Relaxed structures from a DFT study of O on Sb's site at the Ga core of the 90° Shockley partial in GaSb (F-43m)

They can include metastable forms and reference structures, such as a clean host or a free molecule. Learned potentials proposed many of the starting structures, and made any amorphous part.

The defect in the dipole's cell (Ga288OSb287, charge +1), relaxed in r2SCAN:
576
Lattice="21.2393 -21.3152 0.0118 23.7565 21.3152 -0.032 0 0 17.3492" pbc="T T T"
Ga 24.607 -17.29 0.015
Sb 16.979 -14.638 0.011
Sb 24.492 -14.635 0.008
Ga 19.488 -13.747 0.014
Ga 26.945 -13.679 0.014
Sb 11.887 -11.112 0.025
Sb 19.448 -11.085 0.01
Sb 26.919 -11.045 0.005
Ga 21.957 -10.2 0.006
Sb 29.434 -7.555 -0.006
Sb 21.987 -7.54 0.007
Ga 9.322 -6.726 0.044
Ga 31.927 -6.697 0.015
Ga 16.988 -6.645 -0.002
Ga 24.494 -6.648 0.003
Sb 24.61 -3.988 0.002
Sb 31.976 -4.047 0.015
Ga 4.195 -3.066 0.045
Ga 19.651 -3.105 -0.002
Ga 27.122 -3.095 -0.006
Sb 19.978 -0.457 -0.005
Sb 3.971 -0.4 0.014
Sb 22.836 3.104 -0.005
Sb 38.36 3.06 0.006
Sb 15.464 3.198 -0.005
Ga 17.951 4.035 -0.002
Ga 25.364 4.007 -0.005
Ga 40.856 4.018 -0.01
Sb 33.097 6.594 0.024
Sb 18.045 6.673 0.001
Sb 25.489 6.664 -0.003
Ga 28.014 7.537 0.001
Ga 35.63 7.508 -0.004
Ga 20.533 7.559 -0.005
Sb 20.574 10.209 0
Sb 28.058 10.201 0
Ga 15.608 11.043 0.024
Ga 23.063 11.113 -0.008
Ga 30.577 11.068 0.013
Sb 30.558 13.74 0.009
Sb 23.043 13.773 -0.012
Ga 18.063 14.572 -0.016
Ga 25.538 14.672 -0.01
Sb 25.453 17.335 -0.024
Ga 20.421 18.183 -0.018
Sb 9.268 -4.054 0.126
Ga 33.072 3.901 0.069
Sb 15.591 13.681 0.066
Ga 34.478 -3.26 0.188
Ga 14.83 0.637 0.302
Sb 35.002 -0.681 0.697
Ga 12.511 0.635 1.338
Sb 37.644 -0.66 1.917
Sb 13.227 -3.864 2.014
Sb 11.836 3.152 2.025
Sb 28.183 -14.617 2.147
Sb 30.627 -11.096 2.142
Ga 13.182 -6.557 2.096
Ga 15.853 -3.043 2.14
Sb 31.106 -0.498 2.122
Sb 23.71 -0.44 2.148
Ga 26.267 0.461 2.092
Ga 42.579 0.474 2.114
Ga 6.998 4.057 2.118
Ga 14.256 4.133 2.129
Ga 9.41 7.593 2.094
Sb 21.681 17.297 2.145
Ga 24.153 18.207 2.141
Sb 23.87 20.872 2.11
Sb 18.403 -18.195 2.174
Ga 20.891 -17.294 2.18
Sb 20.759 -14.64 2.175
Ga 15.661 -13.799 2.181
Ga 23.247 -13.745 2.174
Sb 15.655 -11.11 2.173
Sb 23.203 -11.09 2.172
Ga 33.127 -10.287 2.157
Ga 10.629 -10.198 2.205
Ga 18.179 -10.206 2.18
Ga 25.689 -10.185 2.178
Sb 33.12 -7.661 2.163
Sb 10.655 -7.503 2.212
Sb 18.214 -7.533 2.186
Sb 25.717 -7.537 2.173
Ga 20.742 -6.653 2.177
Ga 28.214 -6.667 2.161
Sb 5.454 -3.987 2.214
Sb 20.862 -3.99 2.182
Sb 28.307 -4.012 2.163
Ga 38.017 -3.275 2.167
Ga 30.804 -3.155 2.187
Ga 23.389 -3.089 2.167
Sb 16.343 -0.42 2.214
Ga 18.85 0.449 2.186
Sb 4.572 3.097 2.18
Sb 19.121 3.1 2.168
Sb 26.625 3.106 2.151
Ga 36.94 3.852 2.168
Ga 21.622 3.999 2.165
Ga 29.199 3.962 2.161
Sb 29.289 6.636 2.163
Sb 36.889 6.561 2.159
Sb 14.338 6.745 2.165
Sb 21.749 6.654 2.164
Ga 31.837 7.49 2.207
Ga 16.834 7.555 2.171
Ga 24.249 7.558 2.165
Sb 16.854 10.189 2.186
Sb 24.299 10.217 2.165
Sb 31.869 10.185 2.183
Ga 19.331 11.087 2.168
Ga 26.805 11.107 2.166
Sb 19.303 13.735 2.167
Sb 26.789 13.771 2.164
Ga 21.779 14.642 2.158
Ga 29.296 14.663 2.178
Ga 35.595 -6.817 2.275
Ga 7.923 -2.986 2.253
Sb 7.64 -0.318 2.252
Ga 5.065 0.454 2.282
Sb 34.291 3.005 2.292
Sb 35.572 -4.186 2.376
Ga 33.555 0.44 2.611
Sb 12.637 -0.384 3.876
Ga 12.068 -2.975 4.231
Sb 41.277 -0.461 4.227
Ga 29.869 0.445 4.242
Ga 38.691 0.449 4.194
Ga 10.648 4.115 4.225
Sb 10.648 6.742 4.248
Sb 16.976 -14.654 4.341
Sb 24.478 -14.648 4.344
Ga 19.486 -13.76 4.341
Ga 26.957 -13.765 4.336
Sb 19.45 -11.099 4.341
Sb 26.909 -11.118 4.334
Ga 14.397 -10.164 4.331
Ga 21.957 -10.208 4.34
Ga 29.39 -10.248 4.317
Sb 29.386 -7.617 4.328
Sb 14.415 -7.468 4.307
Sb 21.99 -7.549 4.339
Ga 31.888 -6.849 4.332
Ga 24.492 -6.646 4.338
Sb 31.89 -4.233 4.33
Sb 24.607 -3.992 4.332
Ga 19.614 -3.082 4.345
Ga 27.115 -3.105 4.328
Sb 27.376 -0.451 4.304
Ga 1.254 0.461 4.336
Sb 15.413 3.101 4.275
Sb 22.848 3.106 4.33
Sb 38.33 3.09 4.317
Sb 8.181 3.24 4.316
Ga 17.902 3.984 4.332
Ga 25.379 4.004 4.322
Ga 40.853 4.001 4.304
Sb 18.023 6.636 4.339
Sb 25.504 6.668 4.326
Ga 20.513 7.53 4.332
Ga 35.632 7.491 4.341
Ga 13.123 7.599 4.332
Ga 28.03 7.554 4.326
Sb 13.12 10.222 4.337
Sb 20.557 10.182 4.332
Sb 28.084 10.228 4.328
Ga 23.042 11.089 4.334
Ga 30.609 11.13 4.339
Sb 23.013 13.745 4.33
Sb 30.623 13.82 4.335
Ga 18.065 14.596 4.345
Ga 25.502 14.636 4.329
Sb 25.388 17.291 4.321
Ga 20.431 18.2 4.31
Sb 22.126 -18.203 4.356
Ga 24.594 -17.294 4.359
Sb 11.889 -11.124 4.366
Ga 16.96 -6.607 4.352
Ga 9.38 -6.497 4.359
Sb 39.236 -4.07 4.359
Sb 17.041 -3.935 4.36
Sb 9.404 -3.777 4.357
Ga 4.111 -3.123 4.367
Sb 3.753 -0.468 4.372
Sb 19.951 -0.435 4.408
Ga 15.123 0.433 4.384
Ga 22.509 0.457 4.35
Sb 30.43 3.06 4.358
Sb 33.092 6.584 4.408
Ga 15.622 11.032 4.364
Sb 15.613 13.659 4.405
Ga 34.301 -3.29 4.542
Ga 33.057 3.888 4.468
Ga 8.768 0.676 4.637
Sb 33.812 -0.696 5.068
Ga 11.037 0.655 5.684
Sb 31.156 -0.669 6.261
Sb 37.707 -0.503 6.436
Ga 42.503 0.456 6.423
Sb 11.798 3.138 6.367
Ga 9.422 7.581 6.437
Sb 18.362 -18.207 6.515
Ga 20.854 -17.303 6.518
Sb 20.74 -14.648 6.517
Sb 28.185 -14.613 6.52
Ga 23.234 -13.759 6.515
Ga 15.711 -13.748 6.511
Sb 15.679 -11.076 6.495
Sb 23.191 -11.104 6.511
Sb 30.632 -11.099 6.484
Ga 33.121 -10.25 6.518
Ga 10.62 -10.172 6.523
Ga 18.2 -10.197 6.508
Ga 25.682 -10.214 6.5
Sb 25.7 -7.564 6.504
Sb 33.119 -7.624 6.528
Sb 10.632 -7.47 6.523
Sb 18.233 -7.533 6.502
Ga 20.755 -6.65 6.505
Ga 28.195 -6.707 6.5
Ga 13.168 -6.556 6.494
Sb 28.259 -4.064 6.503
Sb 5.435 -4.012 6.514
Sb 20.874 -3.993 6.499
Sb 13.212 -3.865 6.481
Ga 30.751 -3.271 6.479
Ga 37.984 -3.169 6.51
Ga 23.399 -3.09 6.5
Ga 7.92 -3.042 6.512
Sb 23.723 -0.442 6.513
Ga 26.24 0.479 6.492
Sb 4.583 3.113 6.512
Sb 19.105 3.092 6.505
Sb 26.603 3.121 6.502
Ga 14.284 4.005 6.461
Ga 21.618 3.987 6.497
Ga 29.158 4.001 6.495
Ga 37.051 3.977 6.529
Ga 7.025 4.064 6.525
Sb 21.746 6.647 6.5
Sb 36.959 6.645 6.504
Sb 14.32 6.653 6.482
Sb 29.274 6.664 6.505
Ga 16.808 7.524 6.509
Ga 24.25 7.543 6.496
Ga 31.814 7.534 6.542
Sb 16.841 10.165 6.531
Sb 24.297 10.203 6.499
Sb 31.859 10.215 6.516
Ga 19.324 11.056 6.502
Ga 26.802 11.09 6.497
Sb 19.304 13.701 6.5
Sb 26.776 13.752 6.494
Ga 21.766 14.639 6.497
Ga 29.28 14.645 6.493
Sb 21.663 17.297 6.49
Ga 24.131 18.202 6.49
Sb 23.805 20.863 6.467
Ga 35.607 -6.801 6.579
Sb 35.585 -4.17 6.647
Ga 15.805 -3.005 6.551
Sb 7.342 -0.425 6.617
Ga 4.863 0.453 6.564
Ga 18.651 0.453 6.578
Sb 34.528 3.054 6.636
Sb 16.046 -0.346 6.731
Ga 35.267 0.485 6.94
Sb 11.039 -0.416 8.197
Ga 30.13 0.449 8.542
Ga 10.666 4.094 8.55
Sb 14.448 -7.518 8.637
Ga 11.712 -3.001 8.55
Sb 27.54 -0.453 8.592
Sb 41.432 -0.463 8.65
Ga 38.938 0.431 8.569
Sb 30.467 3.09 8.635
Sb 10.639 6.719 8.604
Ga 13.125 7.558 8.645
Sb 22.116 -18.207 8.684
Ga 24.584 -17.3 8.681
Sb 16.98 -14.641 8.687
Sb 24.485 -14.645 8.681
Ga 19.488 -13.75 8.69
Ga 26.951 -13.712 8.673
Sb 11.886 -11.107 8.689
Sb 19.448 -11.087 8.684
Sb 26.921 -11.071 8.671
Ga 14.409 -10.198 8.668
Ga 21.955 -10.199 8.679
Ga 29.415 -10.207 8.654
Sb 29.434 -7.562 8.669
Sb 21.986 -7.539 8.679
Ga 31.927 -6.702 8.69
Ga 9.299 -6.619 8.692
Ga 16.986 -6.644 8.673
Ga 24.492 -6.644 8.671
Sb 31.978 -4.051 8.689
Sb 39.226 -4.1 8.658
Sb 17.102 -3.983 8.664
Sb 24.608 -3.985 8.672
Sb 9.213 -3.95 8.697
Ga 4.145 -3.109 8.686
Ga 19.65 -3.103 8.674
Ga 27.121 -3.094 8.666
Sb 19.972 -0.454 8.685
Ga 1.236 0.452 8.708
Ga 22.493 0.46 8.664
Sb 8.251 3.111 8.671
Sb 22.835 3.105 8.672
Sb 38.362 3.055 8.685
Sb 15.495 3.232 8.673
Ga 33.074 3.901 8.742
Ga 25.363 4.009 8.671
Ga 40.856 4.014 8.671
Ga 17.975 4.053 8.674
Sb 33.097 6.595 8.697
Sb 18.055 6.686 8.678
Sb 25.489 6.665 8.673
Ga 28.014 7.541 8.677
Ga 35.63 7.511 8.667
Ga 20.54 7.563 8.671
Sb 13.126 10.185 8.656
Sb 20.571 10.209 8.676
Sb 28.06 10.206 8.673
Ga 15.611 11.048 8.699
Ga 23.058 11.105 8.667
Ga 30.578 11.086 8.687
Sb 15.593 13.684 8.742
Sb 23.026 13.761 8.666
Sb 30.558 13.756 8.668
Ga 18.065 14.575 8.662
Ga 25.516 14.651 8.662
Sb 25.412 17.308 8.657
Ga 20.423 18.185 8.666
Sb 3.77 -0.456 8.77
Ga 8.588 0.434 8.819
Ga 34.482 -3.262 8.862
Ga 14.924 0.672 9.011
Sb 35.006 -0.683 9.369
Ga 12.624 0.684 9.984
Sb 37.644 -0.661 10.598
Sb 13.236 -3.86 10.669
Sb 11.86 3.168 10.689
Sb 28.181 -14.612 10.826
Ga 23.247 -13.746 10.847
Sb 15.656 -11.11 10.845
Sb 23.203 -11.091 10.843
Sb 30.629 -11.101 10.82
Ga 33.128 -10.288 10.834
Ga 25.688 -10.182 10.835
Sb 33.12 -7.662 10.84
Sb 10.652 -7.491 10.832
Sb 25.716 -7.535 10.838
Ga 28.214 -6.666 10.833
Ga 13.184 -6.552 10.77
Sb 28.307 -4.011 10.834
Ga 38.017 -3.277 10.846
Ga 23.39 -3.089 10.84
Ga 15.86 -3.047 10.814
Sb 31.106 -0.498 10.792
Sb 23.713 -0.44 10.824
Ga 26.267 0.461 10.767
Ga 42.58 0.473 10.845
Sb 4.578 3.096 10.831
Sb 19.123 3.101 10.848
Sb 26.625 3.107 10.827
Ga 36.94 3.852 10.843
Ga 21.624 3.999 10.845
Ga 29.199 3.963 10.835
Ga 7.001 4.064 10.796
Ga 14.271 4.158 10.805
Sb 29.29 6.638 10.837
Sb 36.889 6.561 10.829
Sb 21.75 6.655 10.842
Sb 14.344 6.764 10.841
Ga 9.412 7.586 10.772
Ga 16.841 7.565 10.848
Ga 24.25 7.558 10.841
Sb 24.3 10.218 10.84
Ga 19.335 11.092 10.846
Ga 26.805 11.108 10.839
Sb 19.305 13.739 10.846
Sb 26.788 13.772 10.835
Ga 21.78 14.644 10.839
Ga 29.294 14.666 10.835
Sb 21.683 17.299 10.832
Ga 24.153 18.21 10.833
Sb 18.403 -18.195 10.861
Ga 20.891 -17.296 10.863
Sb 20.759 -14.641 10.854
Ga 15.661 -13.799 10.855
Ga 10.627 -10.189 10.863
Ga 18.179 -10.207 10.854
Sb 18.215 -7.535 10.858
Ga 20.743 -6.654 10.85
Sb 5.455 -3.985 10.86
Sb 20.863 -3.991 10.855
Ga 30.804 -3.155 10.859
Ga 7.927 -2.99 10.883
Sb 16.348 -0.427 10.94
Ga 18.853 0.448 10.89
Ga 5.079 0.452 10.905
Ga 31.838 7.491 10.88
Sb 16.858 10.196 10.863
Sb 31.869 10.188 10.851
Sb 23.872 20.873 10.888
Ga 35.595 -6.818 10.951
Sb 34.291 3.006 10.966
Sb 35.572 -4.187 11.053
Sb 7.642 -0.342 11.217
Ga 33.555 0.44 11.28
Sb 12.506 -0.337 12.543
Sb 9.473 -3.847 12.936
Ga 12.12 -2.96 12.897
Sb 41.257 -0.464 12.926
Ga 29.87 0.444 12.913
Ga 38.676 0.453 12.878
Ga 10.627 4.057 12.896
Sb 10.634 6.699 12.923
Sb 22.15 -18.2 13.035
Ga 24.617 -17.292 13.02
Sb 16.976 -14.651 13.018
Sb 24.486 -14.643 13.016
Ga 19.487 -13.758 13.017
Ga 26.947 -13.722 12.991
Sb 11.888 -11.123 13.026
Sb 19.451 -11.097 13.015
Sb 26.903 -11.086 12.999
Ga 14.398 -10.168 13.003
Ga 21.958 -10.209 13.012
Ga 29.393 -10.241 12.99
Sb 21.991 -7.551 13.011
Sb 29.387 -7.611 13.001
Sb 14.417 -7.473 12.976
Ga 31.888 -6.845 13.006
Ga 9.401 -6.579 13.017
Ga 16.964 -6.612 13.026
Ga 24.493 -6.649 13.007
Sb 31.888 -4.23 13.004
Sb 39.234 -4.074 13.04
Sb 24.609 -3.994 13.004
Sb 17.047 -3.941 13.033
Ga 4.164 -3.067 13.009
Ga 19.619 -3.086 13.022
Ga 27.115 -3.105 13
Sb 27.378 -0.451 12.976
Ga 22.521 0.456 13.033
Sb 15.404 3.104 12.95
Sb 22.85 3.106 13.009
Sb 30.43 3.06 13.031
Sb 38.329 3.094 12.995
Sb 8.134 3.226 13.02
Ga 17.899 3.984 13.009
Ga 25.381 4.004 12.999
Ga 40.852 4.005 12.984
Sb 18.023 6.638 13.016
Sb 25.506 6.669 13.003
Ga 20.515 7.535 13.008
Ga 35.631 7.492 13.01
Ga 13.105 7.582 13.008
Ga 28.031 7.552 13.002
Sb 13.113 10.21 13.014
Sb 20.564 10.189 13.009
Sb 28.085 10.227 13.001
Ga 15.615 11.024 13.04
Ga 23.052 11.102 13.009
Ga 30.61 11.118 13.012
Sb 23.034 13.762 13.008
Sb 30.624 13.811 12.993
Ga 18.062 14.592 13.023
Ga 25.527 14.663 13.001
Sb 25.434 17.325 13.002
Ga 20.428 18.199 12.993
Sb 3.971 -0.399 13.144
Sb 19.966 -0.439 13.097
Ga 15.036 0.444 13.068
Ga 1.389 0.476 13.076
Ga 33.056 3.888 13.141
Sb 33.092 6.583 13.08
Sb 15.61 13.653 13.082
Ga 34.299 -3.288 13.217
Sb 33.807 -0.695 13.74
Ga 8.478 0.659 13.787
Ga 10.92 0.602 14.453
Sb 31.153 -0.669 14.934
Sb 11.77 3.096 15.049
Sb 37.683 -0.504 15.108
Ga 42.521 0.466 15.096
Ga 14.261 3.985 15.136
Ga 9.443 7.602 15.108
Sb 23.841 20.874 15.141
Sb 18.375 -18.198 15.189
Ga 20.872 -17.298 15.191
Sb 20.745 -14.643 15.191
Sb 28.183 -14.498 15.188
Ga 23.239 -13.757 15.187
Ga 15.708 -13.747 15.185
Sb 15.679 -11.076 15.169
Sb 23.192 -11.102 15.185
Sb 30.644 -11.082 15.156
Ga 10.629 -10.2 15.197
Ga 18.201 -10.198 15.182
Ga 25.679 -10.204 15.175
Ga 33.129 -10.238 15.193
Sb 25.699 -7.557 15.179
Sb 33.121 -7.615 15.203
Sb 10.648 -7.504 15.199
Sb 18.234 -7.535 15.177
Ga 20.758 -6.654 15.18
Ga 28.195 -6.704 15.174
Ga 13.178 -6.569 15.167
Sb 28.257 -4.062 15.177
Sb 20.877 -3.997 15.175
Sb 5.47 -3.95 15.187
Sb 13.225 -3.874 15.15
Ga 8.095 -3.592 15.171
Ga 30.749 -3.27 15.153
Ga 37.977 -3.168 15.185
Ga 23.404 -3.096 15.176
Ga 15.816 -3.007 15.224
Sb 23.738 -0.449 15.189
Ga 18.639 0.453 15.248
Ga 26.25 0.477 15.167
Sb 19.101 3.092 15.18
Sb 26.606 3.119 15.177
Sb 4.631 3.166 15.187
Ga 21.618 3.992 15.173
Ga 29.161 3.998 15.17
Ga 37.047 3.982 15.203
Ga 7.021 4.218 15.171
Sb 14.305 6.638 15.158
Sb 36.955 6.65 15.177
Sb 21.75 6.654 15.175
Sb 29.275 6.661 15.18
Ga 16.796 7.514 15.184
Ga 31.815 7.527 15.216
Ga 24.257 7.555 15.171
Sb 16.838 10.158 15.206
Sb 24.31 10.22 15.173
Sb 31.861 10.208 15.19
Ga 19.323 11.054 15.177
Ga 26.822 11.109 15.172
Sb 19.309 13.702 15.175
Sb 26.807 13.784 15.168
Ga 21.774 14.644 15.171
Ga 29.33 14.658 15.169
Sb 21.681 17.303 15.164
Ga 24.153 18.215 15.164
Ga 35.608 -6.798 15.254
Sb 35.581 -4.168 15.322
O 7.262 0.266 15.344
Ga 5.354 0.568 15.269
Sb 34.524 3.058 15.311
Sb 16.018 -0.346 15.391
Ga 35.251 0.487 15.618
Sb 10.877 -0.477 16.888
Ga 8.312 0.481 17.051
Ga 11.73 -3.033 17.223
Ga 30.133 0.448 17.219
Ga 38.923 0.436 17.227
Ga 10.659 4.078 17.227
Ga 14.409 -10.202 17.344
Ga 29.417 -10.199 17.327
Sb 14.45 -7.522 17.316
Sb 39.224 -4.102 17.328
Sb 17.101 -3.984 17.342
Sb 27.544 -0.454 17.27
Sb 41.412 -0.467 17.297
Ga 1.359 0.472 17.321
Ga 22.499 0.458 17.33
Sb 30.468 3.089 17.311
Sb 8.206 3.169 17.279
Sb 10.631 6.709 17.278
Ga 13.117 7.55 17.322
Sb 13.123 10.179 17.33
Sb 22.141 -18.198 17.354
